Simulation summary

r2SCAN+rVV10 predicts that a single Pt adatom on Ti(0001) under 1.5% of biaxial tension (remark: this method missed its lab check on metal adatoms) has an adatom binding energy relative to the free atom (negative = bound) of -7.203 eV.
RPBE predicts that a single Co adatom on the Ru_0.75Ge_0.25 top layer of Ru(0001) (remark: the same calculation in r2SCAN+rVV10 missed its lab check on metal adatoms; the added element's arrangement is assumed) has an adatom binding energy relative to the free atom (negative = bound) of -3.163 eV.